First-principles data

The etch step HBr(g) → Br (on 1 Ti) + H (on 1 O) (HBr splitting its H-Br bond, starting over Ti and O) on anatase TiO$_2$(001) with 4.7 terminal OH groups per nm², hydroxylated (1.28 nm² cell) was studied in rev-vdW-DF2//r²SCAN+rVV10 (remark: not checked against measurements; other bonds change too), where its ΔE$_{rxn}$ for the same dissociation from isolated reactants to the lowest-energy product located (not necessarily the bonding shown in the equation) equals -0.47 eV.
The etch step HBr(g) → Br (on 1 Ga) + H (on 1 O) (HBr splitting its H-Br bond, starting over Zn and O) on amorphous InGaZnO$_4$ slab with an areal density of 6.9 OH per nm² (1.16 nm² cell) was studied in HSE06-D3(BJ)//r²SCAN+rVV10 (remark: not checked against measurements; one patch of a glass that a learned potential made; other bonds change too; the surface is metastable, as it has a lower form), where its ΔE$_{rxn}$ for the same dissociation from isolated reactants to the lowest-energy product located (not necessarily the bonding shown in the equation) equals -2.08 eV.